At the ωB97M-V//ωB97X-D3(BJ) level, the reaction BiBr3⁺(g) → BiBr2(g) + Br⁺(g) (remark: not checked against measurements) shows a dissociation energy at 0 K of 4.42 eV.
At the ωB97M-V//ωB97X-D3(BJ) level, the gas-phase dissociation GaMeI⁻ → GaI + CH3⁻ (remark: not checked against measurements) shows a dissociation energy at 0 K of 2.99 eV.